Within r2SCAN, Rh$_2$CuZn$_3$ (#65) is found to have a CIELAB lightness L* of 79, an a* (CIELAB colour) of 0.00, a yellowness (b*) of 3 and a C*$_{ab}$ of 3.
Hf$_4$Ru$_3$Ir (#139) was studied in r2SCAN, where its CIELAB lightness L* equals 74, its a* (CIELAB colour) equals 3, its yellowness (b*) equals 3 and its C*$_{ab}$ equals 4.
SrPd (P63/mmc) was studied in r2SCAN, where its CIELAB lightness L* equals 69, its a* (CIELAB colour) equals -4, its yellowness (b*) equals 1 and its C*$_{ab}$ equals 4.
Within r2SCAN, RuRh5 (P4/mmm) is found to have a CIELAB lightness L* of 92, an a* (CIELAB colour) of 0.00, a yellowness (b*) of 3 and a C*$_{ab}$ of 3.
Within r2SCAN, BaRhPdSi$_2$ (#119) is found to have a CIELAB lightness L* of 73, an a* (CIELAB colour) of 5, a yellowness (b*) of 5 and a C*$_{ab}$ of 7.
Within r2SCAN, Sr$_2$PtGa$_3$ (#194) is found to have a CIELAB lightness L* of 75, an a* (CIELAB colour) of 4, a yellowness (b*) of -1 and a C*$_{ab}$ of 5.
Within r2SCAN, Ti$_4$Nb$_3$In (#123) is found to have a CIELAB lightness L* of 80, an a* (CIELAB colour) of 2, a yellowness (b*) of 8 and a C*$_{ab}$ of 8.
Pd$_3$PtGe$_4$ (#6) was studied in r2SCAN, where its CIELAB lightness L* equals 79, its a* (CIELAB colour) equals -2, its yellowness (b*) equals 2 and its C*$_{ab}$ equals 2.